First-principles data

Task: estimate the DFT-PBEsol result for the band of the rock of CH3 bonded to Al (the lower in wavenumber of 2 such; 2 modes per cell) at the reacting site after the step O-H* + AlMe3 → O-AlMe2* + CH4 on amorphous InGaZnO4 with 6.9 OH per nm² (1.2 nm² cell) (remark: not checked against measurements; one small patch, and a learned potential made the glass; the product may have lower forms).
Answer: surface-normal component of the infrared intensity per cell 8.3 km/mol

Task: estimate the DFT-HSE06 result for a nearest-neighbor Si_{Al}–Si_{Al} pair in α-Al2O3 (space group R-3c) (charge -1, spin 1/2, about C3 symmetry, nucleus: Al with 6 O at 1.84 to 2.03 Å, 3.16 Å from the atom with the most spin, mean of 3 alike) (remark: this charge is never the stable one).
Answer: e²qQ/h of ²⁷Al 2.47 MHz, asymmetry parameter of the electric-field-gradient (EFG) tensor 0.71, Voronoi spin population of the atom 0.003 electrons, integrated s spin density inside the atomic PAW sphere 0.001 electrons and Np↑ − Np↓ in the atom's PAW sphere 0.001 electrons

Q: What does optB88-vdW on rev-vdW-DF2 geometries give for an ordered monolayer of the phosphonic acid C7H9O3P (R-PO(OH)2 → RPO3H* + ½ H2, R = benzyl) on pristine Pt(111) (remark: this kind of calculation missed its lab check; at one density or more, includes a rearrangement of the surface)?
A: The surface coverage that minimizes the energy per molecule (out of 3.75, 4.28 and 5) is 3.75 molecules/nm².

Task: estimate the rev-vdW-DF2 result for CH3N(CH2)CH3* → CH3N(CH2)CH2* + H* on Al/Cu-terminated η2-CuAl(001) (axes b < c < a) (remark: this method missed its lab check).
Answer: ETS − EIS, with the adsorbed reactant as initial state 1.44 eV

Task: estimate the DFT-r2SCAN result for a Ga atom (bonded to 5 O; to 4 O without the defect; 3.82 Å from the defect) at an O vacancy (charge +2; the missing O was bonded to 3 Ga; nearest metals Ga at 1.6 Å, Ga at 2.4 Å, Ga at 3.1 Å, In at 3.3 Å and Ga at 3.6 Å) in amorphous In-Ga oxide (In:Ga = 1:5) (remark: such values missed their lab check; a learned potential made the glass; includes a lasting rearrangement of the glass; the sign means little, as η is near 1).
Answer: gallium-71 quadrupolar coupling C_Q -17.9 MHz and EFG tensor asymmetry 0.98

Q: What does DFT-r2SCAN give for Hf at the Σ13 (320)[001] symmetric tilt grain boundary in fcc Cu (one solute atom per 0.69 nm²) (remark: only its sign was checked against measurements)?
A: The solute-induced change in the work of separation per solute atom in the Rice-Wang model, lowest-energy site on either fracture surface (negative = embrittling) is 0.83 eV and the change in ideal work of separation per area, solute in its most stable free-surface site on either side is 0.19 J m⁻².

Q: What does HSE06 (partly with r²SCAN force constants) + T-matrix and Boltzmann transport give for Cu on Hf's site in monoclinic HfO2 (space group P21/c) (charge -2, 1 unpaired electron, Cu relaxed off the site, no free-carrier scattering, 1e20 defects/cm³, averaged over directions) (remark: the same calculation in r2SCAN missed its lab check on dopants that give free carriers; leaves out scattering by the defect's spin or reorientation; the host's anharmonic force constants fit less well than usual)?
A: The phonon thermal conductivity at 300 K with the defect's mass mismatch but unchanged force constants is 12.4 W m-1 K-1.

Q: What does ωB97M-V with measured sublimation enthalpies and rev-vdW-DF2's formation energy of the solid give for the reaction Sc(Me-amd)3(g) + 13/2 Si2Cl6(g) → ScSi(s) + 12 SiCl2(g) + 3 C2H2(g) + 6 HCN(g) + 15 HCl(g) (Me-amd: N,N'-dimethylacetamidinate) (remark: this method missed its lab check)?
A: The heat of reaction at 298 K (ΔH) is 46.75 eV.

Q: What does DD-PBE0 on HSE06 geometries give for a nearest-neighbor Be_{Ga}–Ge_{Ga} pair in monoclinic Ga2O3 (charge +1, spin 1/2, on the Ga site with 4 O at a mean 1.84 Å and the Ga site with 4 O at a mean 1.84 Å, about C1 symmetry, nucleus: Ga with 6 O at 1.91 to 2.12 Å, 2.12 Å from the atom with the most spin) (remark: the isotropic part lacks core polarization)?
A: The ⁶⁹Ga isotropic hyperfine coupling is -42.9 MHz and the ⁶⁹Ga anisotropic hyperfine parameter b (A∥ = a + 2b) is -0.72 MHz.

Q: What does RPBE//rev-vdW-DF2 give for the dissociation of adsorbed CCO into adsorbed C2 and O on O-precovered Mo(321) (18.9 O atoms per nm²) (simulation cell of 1.11 nm² in the surface plane) (remark: the surface itself rearranges; the layer rearranges into a lower form than its reference; an adsorbed state may be short-lived; the layer has a lower arrangement that the search missed; the barrier may be too high, as the path starts above the reactants' lowest state; counts from the reactant's rearranged layer; the top may be too high, as its layer is in a higher form than the reactant's; may include a further rebuilding of the surface)?
A: The ETS − EIS, with the adsorbed reactant as initial state is 4.20 eV.

Q: What does B3LYP-D4/C-PCM give for the intermediate in the aqueous cleavage of the Si-N bond of SiH(OH)2-NHSiH3 (a cluster model of silicon nitride) by HF with HCl (3 further explicit waters, etchant at 1 mol/L, its parts already together, associative path; at this point: adduct)?
A: The Si–N(leaving group) distance is 2.069 Å, the d(Si–F) of the new bond is 1.692 Å and the angle subtended at the central atom by the added group and the leaving group is 176 °.

Q: What does PBEsol on HSE06 geometries give for a nearest-neighbor Ti_{Hf}–V_{Hf} pair in hafnon (HfSiO4) (charge -1, spin 1/2, about C1 symmetry, nucleus: Ti with 7 O at 1.81 to 2.15 Å, part of the defect, 4.0 Å from the atom with the most spin) (remark: transition-metal guests' couplings missed their lab check; this charge is never the stable one)?
A: The isotropic HFCC of titanium-47 is -0.01 MHz and the A_dip(⁴⁷Ti) (A∥ = A_iso + 2A_dip) is -0.04 MHz.